In5Bi3S3 (Pmm2) was studied in WC (remark: doubtful: it includes the strain energy of another functional's geometry), where its ΔEf equals -0.15 eV atom⁻¹.

IrNiFe2Ag3 (Cm, monoclinic) was studied in r²SCAN, where its ΔEf equals 0.27 eV atom⁻¹.

PdPtSi (P4/nmm, tetragonal) was studied in r²SCAN, where its ΔEf equals -0.71 eV atom⁻¹.

Bi8Te3 (R-3m, rhombohedral) was studied in HSE06 (remark: doubtful: it includes the strain energy of another functional's geometry), where its ΔEf equals -0.12 eV atom⁻¹.